Simulation summary

O vacancy with added 2 H near the interface of amorphous Al2O3 on ZnO(11-20), ZnO side of interface 1, d = 0.5 Å by r2SCAN meta-GGA (remark: one site in one model; the passivant doesn't stay bonded at the defect; a nearby site is lower; a lower state of another sort isn't counted; not checked against measurements) → binding energy (positive if bound) relative to 2 separate atoms of interstitial H 5.5 Å into the ZnO (Fermi level at the VBM of ZnO) 1.33 eV